Q: What does r²SCAN+rVV10 give for CoPtCu (110) in #99 (t_film = 3.8 Å) (remark: doubtful: it includes the strain energy of another functional's geometry)?
A: The surface energy is 2.34 J/m2.

Task: estimate the vdW-DF-cx result for the Zr_Te defect in β-TeO₃ (sublattice concentration 1/8).
Answer: net spin moment of the cell 1.999 μB and largest spin moment on one atom 0.118 μB

Task: estimate the DFT-r2SCAN result for the Ge_P defect (next to 1 Ga and 3 In) in In₅Ga₂P₂As₅ in #8 (sublattice concentration 1/6).
Answer: lattice constant a 7.274 Å, lattice constant b 4.198 Å, lattice constant c 24.18 Å, mean distance from the doped site to its 4 nearest neighbours 2.541 Å and change in volume per atom 0.634 %

Q: What does DFT-PBEsol give for the (100) surface of CaCoMnGe2 in I-4m2 (5.9 Å film)?
A: The mean distance to the nearest neighbour is 2.456 Å, the distance between the film's outermost nuclei is 4.277 Å and the shortest distance between two atoms is 2.252 Å.

Q: What does DFT-r2SCAN give for a neutral C vacancy (next to 3 Si and 1 Sn) in SnSi6C2Ge5 in P1 (28-atom cell)?
A: The density of states within about 0.4 eV of the Fermi level is 0.182 states/eV per atom.

Task: estimate the DFT-r2SCAN result for the neutral Hᵢ defect in L21 NbCo₂Al (32-site supercell).
Answer: density of states within about 0.4 eV of the Fermi level 0.197 states/eV per atom, net spin moment of the cell 17 μB and largest spin moment on one atom 1.246 μB

Task: estimate the r²SCAN+SOC result for TaPd₈ in #139 (remark: doubtful: it includes the strain energy of another functional's geometry).
Answer: energy of formation -0.33 eV/atom

Q: What does SevenNet-l3i5 (machine-learned potential) give for TaW₂B₄ (010) in #71 (t_film = 8.0 Å)?
A: The surface energy is 2.97 J/m2.